- C interstitial at the coincidence-lattice interface between Si-terminated CoSi2(111) and Ru(0001), most favorable interstitial site, one solute per 0.86 nm² of interface, 7:13 coincidence of surface cells, twist angle 5.2°, in-plane strains of 2% and 2% in Ru: r2SCAN (remark: not checked against measurements; an idealized interface, with no sites tried inside the Ru; it's nearly two separate defects in one place; it has slipped into the other material's first layer) segregation energy from its most stable form, which pushes one Co off its site into an interstice, in bulk CoSi2 (negative if bound) -1.97 eV
- C (interstitial) at the CoSi2/3C-SiC coincidence interface ((111)∥(111), both Si-terminated), 1 solute per 1.10 nm², 9:13 surface unit cell match, twist angle 13.9°, SiC strain 1.5% and 1.5%: r2SCAN (remark: not checked against measurements; an idealized interface, with no sites tried inside the SiC; it's nearly two separate defects in one place) segregation energy from its most stable form, which pushes one Co off its site into an interstice, in bulk CoSi2 (negative if bound) (most stable site) -2.00 eV